Within r2SCAN ΔSCF on r2SCAN+rVV10 geometries, an N atom (in C7H13HfN2; bonded to 2 C and Hf; accepting an H bond from O) of the adsorbed product of the step O-Hf(C5H5)(NMe2)2* + NH3 → O-Hf(C5H5)(NH2)(NMe2)* + HNMe2 (earlier: HfCp(NMe2)3 binds at O-H and loses NMe2 as HNMe2) on α-cristobalite SiO2(101) with 4.9 single silanols per nm² (coverage 0.61 per nm²) (remark: its lab check passed, but had no case like this; the product may have lower forms) is found to have a N 1s core ionization energy (relative to the vacuum level of the surface with no adsorbate, calibrated using one experimental peak) of 403.54 eV. Within PBEsol ΔSCF on r2SCAN+rVV10 geometries, an N atom (bonded to 2 C and Hf, and to Hf of the surface; N-C 1.48 to 1.49 Å, N-Hf 2.35 Å, N-surface Hf 2.16 Å) of intact adsorbed Hf(NMe2)4 on surface-fluorinated (-111)-oriented monoclinic HfO2 (fluorine areal density 18.3 nm⁻²) (surface concentration Γ = 0.76 nm⁻²) (remark: its lab check passed, but had no case like this; the surface is metastable, as it has a lower form; a bond of the surface opens) is found to have a N 1s core ionization energy (relative to the vacuum level of the surface with no adsorbate, calibrated using one experimental peak) of 405.50 eV. Within PBEsol ΔSCF on r2SCAN+rVV10 geometries, an N atom (bonded to 2 C, and to Ru of the surface) of intact adsorbed 1,2,4-triazole on adsorbate-free Ru(0001) (surface concentration Γ = 0.99 nm⁻²) (remark: its lab check passed, but had no case like this) is found to have a BE(N 1s) relative to the Fermi edge with single-line experimental calibration of 398.53 eV. Within r2SCAN ΔSCF on r2SCAN+rVV10 geometries, an N atom (bonded to 2 C and Ti, and to Ir of the surface; one of 3 alike) of intact adsorbed Ti(NMe2)4 on adsorbate-free Ir(111) (surface concentration Γ = 0.98 nm⁻²) (remark: its lab check passed, but had no case like this) is found to have a BE(N 1s) relative to the Fermi edge with single-line experimental calibration of 398.67 eV. A surface N atom (bonded to 2 H and Si, and to Hf of the adsorbate; donating an H bond to N; level with the adsorbate-free surface's top heavy atom) beside the adsorbed product of the step N-H* + Hf(NMe2)4 → N-Hf(NMe2)3* + HNMe2 on β-Si3N4(10-10) with 4.5 NH2 and 4.5 NH per nm² (coverage 0.76 per nm²) was studied in r2SCAN ΔSCF on r2SCAN+rVV10 geometries (remark: its lab check passed, but had no case like this; the product may have lower forms), where its N 1s core ionization energy (relative to the vacuum level of the surface with no adsorbate, calibrated using one experimental peak) equals 402.64 eV, its N 1s relative binding energy (substrate line set to zero) equals 1.29 eV, its N 1s initial-state shift vs. the substrate line equals 0.69 eV and its final-state (screening) contribution to the N 1s binding energy shift from the substrate line equals 0.60 eV. Within PBEsol ΔSCF on r2SCAN+rVV10 geometries, an N atom (in AlClH2N; bonded to 2 H and Al; accepting 2 H bonds from N, donating an H bond to N) of the adsorbed product of the step N-AlMeCl* + NH3 → N-AlCl(NH2)* + CH4 (earlier: AlMe2Cl monomer binds at N-H and loses Me as CH4) on NH2/H-terminated AlN(10-10) (one NH2 on each top-layer Al, one H on each top-layer N) (surface concentration Γ = 1.08 nm⁻²) (remark: its lab check passed, but had no case like this; the product may have lower forms) is found to have a N 1s core ionization energy (relative to the vacuum level of the surface with no adsorbate, calibrated using one experimental peak) of 401.87 eV and a N 1s relative binding energy (substrate line set to zero) of 0.92 eV. An N atom (bonded to H, N and C) of intact adsorbed benzotriazole on O(2×1)/Mo(110) with threefold-hollow adsorption at θ_O = 0.5 (surface concentration Γ = 0.89 nm⁻²) was studied in RPBE ΔSCF on r2SCAN+rVV10 geometries (remark: its lab check passed, but had no case like this), where its BE(N 1s) relative to the Fermi edge with single-line experimental calibration equals 400.47 eV. An N atom (bonded to H and 2 C, and to Al of the surface) of intact adsorbed HNMe2 on a-Al2O3 (7.2 F/nm²) (surface concentration Γ = 0.90 nm⁻²) was studied in HSE06 ΔSCF on r2SCAN+rVV10 geometries (remark: its lab check passed, but had no case like this; one small patch, and a learned potential made the glass; the surface is metastable, as it has a lower form), where its N 1s core ionization energy (relative to the vacuum level of the surface with no adsorbate, calibrated using one experimental peak) equals 407.33 eV.